Simulation summary

1. Fm-3m Ir(100) on I41/amd TiO2(112): r2SCAN+rVV10 with HSE06 band edges (remark: this method failed a lab check: a barrier's change between two metals on one substrate) n-type Schottky barrier 0.40 eV, p-type Schottky barrier 3.19 eV
2. Li(110)/ThO2(110) stack: r2SCAN+rVV10 with HSE06 band edges n-type Schottky barrier 1.57 eV
3. Fd-3m PrMg2(110) on Ia-3 In2O3(110): r2SCAN+rVV10 with HSE06 band edges (remark: this method failed a lab check: a barrier's change between two metals on one substrate; 4f levels left out) n-type Schottky barrier -0.53 eV, p-type Schottky barrier 3.13 eV
4. ErPt2/4H-SiC(000-1) stack: r2SCAN with HSE06 band edges (remark: this method failed its lab check; 4f levels left out) n-type Schottky barrier 1.16 eV, p-type Schottky barrier 1.97 eV